Calculated properties

gallium(III) phosphide (F-43m, #216), Ga primary knock-on atom (PKA), T = 0 K, N = 144 atoms, CN = 4 (P), PKA direction [-1 1 0.2], 43° off the PKA→P bond vector, impact parameter b = 0.5 Å to Ga 3.8 Å ahead
functional: r2SCAN molecular dynamics
maximum displacement of the primary knock-on atom after a recoil of 6.91 eV: 2.12 Å
maximum displacement of the primary knock-on atom after a recoil of 8.29 eV: 2.39 Å
maximum displacement of the primary knock-on atom after a recoil of 9.95 eV: 2.72 Å
maximum displacement of the primary knock-on atom after a recoil of 11.9 eV: 3.25 Å
maximum displacement of the primary knock-on atom after a recoil of 13.1 eV: 4.95 Å
maximum displacement of the primary knock-on atom after a recoil of 14.3 eV: 4.91 Å